Calculations on the (110) facet of Mg4RhNi (P4/mmm, tetragonal) (8.8 Å thick layer) with PBEsol yield a vacuum work function of 4.03 eV.

With r2SCAN, we obtain for the (010) surface of Ta10Nb3 (P-1) (10.8 Å film) a vacuum work function of 3.87 eV.